DFT results

SrTiO3 (Amm2, orthorhombic) (-0.8% uniaxial strain along [100]) was studied in PBEsol, where its energy difference ΔE with respect to the unstrained lattice equals 0.761 meV per atom and its uniaxial normal stress (compression negative) equals -2.330 GPa.

Within PET-OMat-S (machine-learned potential), Pd2Ge (P6_3/mmc, hexagonal) is found to have an average volume per atom of 15 Å^3/atom.

Within HSE06@PBE, PbGePAs (R3m) (on the lattice of PbSnPAs) (remark: doubtful: the gap is so narrow that the bands may be crossed or inverted) is found to have a computed E_gap of 0.0 eV.

cotunnite-type BaH2 (-2.4% uniaxial strain along [100]) was studied in PBEsol (remark: without LO-TO splitting), where its highest phonon wavenumber at q = 0 (without LO–TO splitting) equals 972 cm-1.